Computed values

When BaHfSe3 [P6_3/mmc, #194] is calculated with r2SCAN with spin-orbit coupling, the signed inversion gap at the r2SCAN level (positive if normal, negative if inverted) is -0.01 eV.

We ran r2SCAN with spin-orbit coupling on Bi2OS2 [P4/nmm, #129] and found that its signed inversion gap at the r2SCAN level (positive if normal, negative if inverted) is 2.30 eV.

When FeSi3 [P2_1/m, #11] is calculated with r2SCAN with spin-orbit coupling, the signed inversion gap at the r2SCAN level (positive if normal, negative if inverted) is -0.34 eV.

When Ra2Pb [Pnma, #62] is calculated with r2SCAN with spin-orbit coupling, the signed inversion gap at the r2SCAN level (positive if normal, negative if inverted) is 0.31 eV.

We ran r2SCAN with spin-orbit coupling on Fe8OsBe6Si9 [Cmmm, #65] and found that its signed inversion gap at the r2SCAN level (positive if normal, negative if inverted) is -0.07 eV.

When Fe3NiP10S2 [P-1, #2] is calculated with r2SCAN with spin-orbit coupling, the signed inversion gap at the r2SCAN level (positive if normal, negative if inverted) is -0.38 eV.

When PoO2 [P6_3/mmc, #194] is calculated with r2SCAN with spin-orbit coupling, the signed inversion gap at the r2SCAN level (positive if normal, negative if inverted) is -0.29 eV.

We ran r2SCAN with spin-orbit coupling on TlSbTe2 [R-3m] and found that its signed inversion gap at the r2SCAN level (positive if normal, negative if inverted) is -0.04 eV.